Simulation summary

rev-vdW-DF2 predicts that the reaction HI* → H* + I* on Mo(110) precovered with 3.6 PF3 per nm² (1.12 nm² cell) (remark: the saddle is mainly another motion than the bond's breaking) has an I–H distance in the transition state, breaking bond of 1.71 Å, an absolute value of the transition-state imaginary frequency, frozen slab of 134 1/cm, a net Bader charge of the adsorbate at the transition state of 0.05 e and a change in forward activation energy on including zero-point energy of -0.03 eV.